PBE+D3(BJ) predicts that Pt₃SSe₅ (P3m1, No. 156) has an a of 3.740 Å, a unit cell dimension c of 14.35 Å, a density ρ of 9.665 g/cc and an average nearest-neighbor distance ⟨dNN⟩ of 2.501 Å.